Simulation summary

Crystal	Case	Method	Result
gaseous RhH3	name: rhodium trihydride	ωB97M-V//ωB97X-D3(BJ)	Rh(4d) character of the attached electron's orbital at the anion's equilibrium geometry 100 %; RMS radius of the excess-electron orbital in the relaxed anion 1.0 Å
gaseous Rh(PF3)3	name: tris(trifluorophosphine)rhodium	ωB97M-V//ωB97X-D3(BJ)	Rh(4d) character of the attached electron's orbital at the anion's equilibrium geometry 54 %; P(3p) character of the attached electron's orbital at the anion's equilibrium geometry 19 %; P(3s) character of the attached electron's orbital at the anion's equilibrium geometry 13 %; F(2p) character of the attached electron's orbital at the anion's equilibrium geometry 8 %; fraction of the relaxed anion's excess-electron orbital outside the occupied free-atom shells 6 %; RMS radius of the excess-electron orbital in the relaxed anion 1.7 Å